Calculated properties

When NdSbSc in I4/mmm is calculated with GGA-PBE, the density is 6.25 g/cm³, the energy above competing phases is 10 meV/atom and the states at Fermi level is 1.18 per eV per atom. We ran r²SCAN on HfMnN2 in P3m1 and found that its density is 8.85 g/cm³, its energy above competing phases is 1 meV/atom and its cohesive energy is 6.13 eV/atom. When AsBr2CdRb3 in R3m is calculated with r²SCAN, the density is 3.89 g/cm³ and the cohesive energy is 2.61 eV/atom. When Lu2NaO6Ta in R3 is calculated with r2SCAN+rVV10, the density is 8.42 g/cm³, the energy above competing phases is 29 meV/atom and the cohesive energy is 6.97 eV/atom.